DFT results

Task: estimate the transition-state theory on r2SCAN+rVV10 (no better than guessing on published processes) result for the initial uptake of MoOCl4 after the inhibitor butanal (100 Pa; a full layer wherever it stays) on clean tungsten (110) versus OH-terminated amorphous SiO2 (4.1 OH/nm²) (p_precursor = 10 Pa) (remark: this method missed its lab check on sticking probabilities; first steps on ideal surfaces, not a film's selectivity; one patch of a glass that a learned potential made; the slab has a lower form; this approach missed its lab check on selectivity; uptake on W(110) is rough).
Answer: base-10 logarithm of the uptake rate on W(110) relative to SiO2 at 250 °C 0.8